{"compound": "orthorhombic Mn₂NiSb", "space_group": "#31", "method": "r2SCAN", "heat of formation [eV atom⁻¹]": -0.09}
{"compound": "monoclinic As₂GeSr₅", "space_group": "#14", "method": "r2SCAN", "heat of formation [eV atom⁻¹]": -1.07}
{"compound": "orthorhombic Ba₅C₂CuO₂", "space_group": "#71", "method": "r2SCAN", "heat of formation [eV atom⁻¹]": -1.06}
{"compound": "ScNi2Pd4", "space_group": "Cmmm", "method": "PBEsol", "heat of formation [eV atom⁻¹]": -0.46}
{"compound": "trigonal Ga₅InN₄", "space_group": "#156", "method": "r2SCAN", "heat of formation [eV atom⁻¹]": -0.50}
{"compound": "monoclinic Al₆Ge₃Mn₄Ni₅O₂₄", "space_group": "#8", "method": "r2SCAN", "heat of formation [eV atom⁻¹]": -2.22}
{"compound": "orthorhombic Rh₂RuTe₆", "space_group": "#61", "method": "r²SCAN+rVV10", "heat of formation [eV atom⁻¹]": -0.43}
{"compound": "tetragonal gallium(II) oxide (GaO)", "space_group": "#84", "method": "r²SCAN+rVV10", "heat of formation [eV atom⁻¹]": -1.74}
{"compound": "orthorhombic Mg₃P₄W", "space_group": "#29", "method": "r²SCAN+rVV10", "heat of formation [eV atom⁻¹]": -0.52}
{"compound": "orthorhombic B₂CoMnW₂", "space_group": "#31", "method": "r2SCAN", "heat of formation [eV atom⁻¹]": -0.34}
{"compound": "Bi2Sb3P3", "space_group": "P1", "method": "r²SCAN+rVV10", "heat of formation [eV atom⁻¹]": 0.01}
{"compound": "hexagonal BaLaNbO₅", "space_group": "#194", "method": "r2SCAN", "heat of formation [eV atom⁻¹]": -3.08}